Calculated properties

Formula, Space group, System, Functional, Remark, Result
HfO2, Pca21, "Lu on Hf's site, net spin 1 μB at charge 0 and 0 μB at charge -1", HSE06, the same atoms are lower as another defect, total mass-weighted distortion ΔQ (0/-1) 3.24 amu^½ Å; peak atomic displacement for the 0/-1 charge-state pair 0.19 Å
antiparallel bilayer of WS2 on MoS2 in AbA AcA stacking, -, "stacking written from the bottom layer up, anion sites capitalized, lattice mismatch fully accommodated by strain", optB86b-vdW, not checked against measurements; sensitive to the choice of valence shells, total energy referenced to the AbA BaB-stacked structure 66.13 meV per unit cell; van der Waals gap (distance between facing atomic planes) 3.613 Å